compound & space group & system & functional & remark & result \\
\hline
La3CrAl3Ge2 & P31m & - & MS-B86bl & - & electronic density of states near the Fermi level (within about 0.4 eV) 0.355 states/eV per atom; degree of spin polarisation around EF -8.89 %; maximum local spin moment 3.082 μ_B \\
ordered PdIn0.5Ga0.5 & P4/mmm & In-site Sn, 1 in 8 & DFT (PBEsol) & - & electronic density of states near the Fermi level (within about 0.4 eV) 0.326 states/eV per atom \\
YAg5 & F-43m & Ag-site Zn (6-fold site), 1 in 20 & r²SCAN+SOC & - & electronic density of states near the Fermi level (within about 0.4 eV) 0.457 states/eV per atom \\
In4GaAs2N3 & C2/m & - & DFT (PBEsol) & - & electronic density of states near the Fermi level (within about 0.4 eV) 0.228 states/eV per atom \\
LaPt4Ni & P-31m & Pt-site Ir (6-fold site), 1 in 24 & DFT (PBEsol) & - & electronic density of states near the Fermi level (within about 0.4 eV) 0.765 states/eV per atom \\
La2Ir2O7 & Fd-3m & O-site F (next to 4 La), 1 in 28 & DFT (PBEsol) & - & electronic density of states near the Fermi level (within about 0.4 eV) 0.399 states/eV per atom \\
ordered Ag2Te0.5Se2.5 & I4/m & - & DFT (LDA) & - & electronic density of states near the Fermi level (within about 0.4 eV) 0.467 states/eV per atom \\
ZrSc7Pt4Zn2 & Cm & middle pair & DFT (r2SCAN) & - & electronic density of states near the Fermi level (within about 0.4 eV) 0.643 states/eV per atom; E_int of the pair (< 0 for attraction) -0.145 eV \\
Au3Cu & C2/m & - & HISS & - & electronic density of states near the Fermi level (within about 0.4 eV) 0.231 states/eV per atom \\
ScPt6Al & P4/mmm & - & optB88-vdW & - & electronic density of states near the Fermi level (within about 0.4 eV) 0.567 states/eV per atom \\
UAuSb2 & P4/nmm & Sb-site In (8-fold site), 1 in 16 & DFT (r2SCAN) & - & electronic density of states near the Fermi level (within about 0.4 eV) 0.681 states/eV per atom; degree of spin polarisation around EF 12.74 %; net spin magnetization integrated over the cell 0.856 μ_B; maximum local spin moment 2.516 μ_B \\
BaAlP2O8 & P-3m1 & neutral interstitial H, 36-atom cell & DFT (r2SCAN) & - & electronic density of states near the Fermi level (within about 0.4 eV) 0.415 states/eV per atom \\
Zr3CuAl3Si2 & P31m & neutral Zr antisite on the Cu site, 54-atom cell & DFT (PBEsol) & - & electronic density of states near the Fermi level (within about 0.4 eV) 0.507 states/eV per atom \\
TiNb3C2N2 & R3m & C-site Se (next to 3 Nb and 3 Ti), 1 in 8 & DFT (r2SCAN) & - & electronic density of states near the Fermi level (within about 0.4 eV) 0.380 states/eV per atom \\
SrCu2O3 & Cmmm & O-site C (6-fold site), 5.56% C & OFR2 & - & electronic density of states near the Fermi level (within about 0.4 eV) 0.390 states/eV per atom \\
Hf3NbAl2C2 & P3m1 & Al-site Zn (next to 6 Al, 3 Hf and 3 Nb), 1 in 8 & DFT (PBEsol) & - & electronic density of states near the Fermi level (within about 0.4 eV) 0.387 states/eV per atom \\
Sr6AuN & C2/m & N-site S, 1 in 4 & hybrid DFT (HSE06) & - & electronic density of states near the Fermi level (within about 0.4 eV) 0.641 states/eV per atom \\
Au5Ga2Ge2 & C2/m & Ga-site Zn, 1 in 6 & hybrid DFT (HSE06) & - & electronic density of states near the Fermi level (within about 0.4 eV) 0.293 states/eV per atom \\
WAu & Pm-3m & - & TPSS & - & electronic density of states near the Fermi level (within about 0.4 eV) 1.188 states/eV per atom \\
Ti5Se4 & I4/m & Ta substituting for Ti (12-fold site), 1 in 15 & r²SCAN+SOC & - & electronic density of states near the Fermi level (within about 0.4 eV) 0.685 states/eV per atom \\
Ca2Au3Ga4Al & C222 & - & AM05 & - & electronic density of states near the Fermi level (within about 0.4 eV) 0.402 states/eV per atom \\
RhNiCu2Al4 & C2 & Ni-site Fe, 1 in 4 & hybrid DFT (HSE06) & - & electronic density of states near the Fermi level (within about 0.4 eV) 0.253 states/eV per atom; degree of spin polarisation around EF -0.97 %; net spin magnetization integrated over the cell 1.687 μ_B; maximum local spin moment 2.111 μ_B \\
Ta5MoIr6 & Amm2 & far pair & SCAN+rVV10 & - & electronic density of states near the Fermi level (within about 0.4 eV) 0.689 states/eV per atom \\
SnSTe & R3m & neutral Sn antisite on the Te site (3-fold site), 24-atom cell & DFT (LDA) & - & electronic density of states near the Fermi level (within about 0.4 eV) 0.387 states/eV per atom \\
RuAl5 & I4/mcm & Si substituting for Al (2-fold site), 2.5% Si & DFT (r2SCAN) & - & electronic density of states near the Fermi level (within about 0.4 eV) 0.405 states/eV per atom \\
Co3Ni5Cu2 & P3m1 & Fe substituting for Co (site 3 of 3), 16.7% Fe & HSE12s & doubtful: the cell isn't fully relaxed & electronic density of states near the Fermi level (within about 0.4 eV) 0.336 states/eV per atom; degree of spin polarisation around EF -30.44 %; net spin magnetization integrated over the cell 23.14 μ_B; maximum local spin moment 3.419 μ_B \\
Y2CoAg & P4/mmm & Al substituting for Co, 1 in 8 & DFT (PBEsol) & - & electronic density of states near the Fermi level (within about 0.4 eV) 0.734 states/eV per atom; degree of spin polarisation around EF -4.12 %; maximum local spin moment 0.853 μ_B \\
EuZn2Sb2 & P-3m1 & In substituting for Zn, under -2% of biaxial strain in the (0001) plane (on the ordered crystal's own axes), 1 in 12 & hybrid DFT (HSE06) & - & electronic density of states near the Fermi level (within about 0.4 eV) 0.125 states/eV per atom; degree of spin polarisation around EF 27.69 %; net spin magnetization integrated over the cell 42.45 μ_B; maximum local spin moment 6.938 μ_B \\
Sc2CoP & Amm2 & - & vdW-DF3-opt2 & - & electronic density of states near the Fermi level (within about 0.4 eV) 0.697 states/eV per atom \\
Hf3ZnO & Cmcm & Zn-site In, 1 in 6 & HSE12 & - & electronic density of states near the Fermi level (within about 0.4 eV) 0.346 states/eV per atom \\
Ti5Ge3N & P6_3/mcm & N-site S, 1 in 4 & DFT (r2SCAN) & doubtful: the average over energy may be far from the value at the Fermi level itself, and can even change the other way & electronic density of states near the Fermi level (within about 0.4 eV) 0.552 states/eV per atom \\
Ti2Ni & Fd-3m & - & rev-vdW-DF2 & - & electronic density of states near the Fermi level (within about 0.4 eV) 1.514 states/eV per atom \\